DFT results

zinc germanium arsenide (space group P-4m2) by r2SCAN+D3(BJ) (remark: doubtful: it includes the strain energy of another functional's geometry) -> energy relative to the I-42d structure 27.11 meV/atom
2H-AgGaO2 (space group P63/mmc) by SCAN (remark: doubtful: it includes the strain energy of another functional's geometry) -> energy relative to the I-42d structure -113.8 meV/atom
copper gallium diselenide (space group P4/mmm) by DFT (PBE) (remark: doubtful: it includes the strain energy of another functional's geometry) -> energy relative to the I-42d structure 195.8 meV/atom